compound; space group; method; energy of formation [eV/atom]
Ta2WSiC4; No. 156; r2SCAN; 0.08